Computed values

At the HSE06 level, the (100) surface of CsGeTaS5 (P-1) (13.2 Å film) shows a surface formation energy of 0.19 J/m2.

According to AM05, the (10-10) facet of In4Ag2PdLa (R-3m) (film thickness 4.0 Å) (remark: doubtful: it includes the strain energy of another functional's geometry) has a surface formation energy of 1.04 J/m2.

At the HSE06 level, the (110) facet of GaNi2Sc (Fm-3m) (film thickness 6.3 Å) (remark: doubtful: it includes the strain energy of another functional's geometry) shows a surface formation energy of 1.47 J/m2.

According to r2SCAN, the (10-10) facet of Ga3Pd2Ca3Ge (P-62m) (film thickness 12.6 Å) has a surface formation energy of 0.98 J/m2.

According to TM, the (11-20) facet of IrB3 (P63/mmc) (film thickness 4.4 Å) (remark: doubtful: it includes the strain energy of another functional's geometry) has a surface formation energy of 2.47 J/m2.

At the r2SCAN level, the (110) surface of Ba2PoMnO6 (Fm-3m) (5.8 Å film) (remark: not the ground state) shows a surface formation energy of 0.92 J/m2.

According to WC, the (10-10) facet of In3RhCa3Ge2 (P-62m) (film thickness 6.3 Å) (remark: doubtful: it includes the strain energy of another functional's geometry) has a surface formation energy of 1.06 J/m2.

According to PET-MAD-S 1.6 (machine-learned potential), the (010) facet of RaN2 (C2/c) (film thickness 8.9 Å) has a surface formation energy of 0.53 J/m2.

At the r2SCAN level, the (11-20) facet of SnCd2S2Se (P3m1) (film thickness 9.9 Å) shows a surface formation energy of 0.46 J/m2.

At the HSE06 level, the (100) facet of FeBaP (P4/nmm) (film thickness 11.4 Å) (remark: doubtful: it includes the strain energy of another functional's geometry) shows a surface formation energy of 1.09 J/m2.

At the rev-vdW-DF2 level, the (010) surface of Nb5GaSn2 (C2/c) (10.6 Å film) (remark: doubtful: it includes the strain energy of another functional's geometry) shows a surface formation energy of 1.98 J/m2.

According to TM, the (110) surface of SrHN (Cmcm) (12.0 Å film) has a surface formation energy of 0.63 J/m2.

According to PBEsol, the (110) facet of B4CO4 (I-4) (film thickness 12.1 Å) has a surface formation energy of 1.26 J/m2.

At the HSE06 level, the (100) surface of ZnInNO (Pca21) (14.7 Å film) shows a surface formation energy of 1.17 J/m2.

According to LDA, the (100) surface of CaMgBi (I4/mmm) (6.8 Å film) (remark: doubtful: it includes the strain energy of another functional's geometry) has a surface formation energy of 0.95 J/m2.

At the PBEsol level, the (100) facet of AlAg2Co3 (C2/m) (film thickness 8.1 Å) shows a surface formation energy of 1.84 J/m2.

According to HSE06, the (001) surface of HfIn2 (I41/amd) (13.4 Å film) (remark: doubtful: it includes the strain energy of another functional's geometry) has a surface formation energy of 1.22 J/m2.

At the HSEsol level, the (101) surface of Sc3Zn2In (P4/mmm) (9.5 Å film) (remark: doubtful: it includes the strain energy of another functional's geometry) shows a surface formation energy of 1.56 J/m2.

According to PET-OMAD-S (machine-learned potential), the (100) facet of Cd2SrGe2 (I4/mmm) (film thickness 6.7 Å) has a surface formation energy of 0.75 J/m2.

According to SCAN+rVV10, the (10-10) facet of Zn2RuZr3 (P-3m1) (film thickness 15.9 Å) (remark: doubtful: it includes the strain energy of another functional's geometry) has a surface formation energy of 2.00 J/m2.

At the r2SCAN level, the (110) facet of ZnRh5Mo4 (P4/mmm) (film thickness 7.7 Å) shows a surface formation energy of 2.80 J/m2.

At the PET-MAD-S 1.6 (machine-learned potential) level, the (11-20) facet of SnZnNb4C2 (P-6m2) (film thickness 4.8 Å) shows a surface formation energy of 2.30 J/m2.

At the HSE06 level, the (110) surface of Rh5CoAl4 (P4/mmm) (8.3 Å film) (remark: doubtful: it includes the strain energy of another functional's geometry) shows a surface formation energy of 2.07 J/m2.

At the SCAN+rVV10 level, the (100) facet of InSrP (Pnma) (film thickness 11.1 Å) (remark: doubtful: it includes the strain energy of another functional's geometry) shows a surface formation energy of 0.92 J/m2.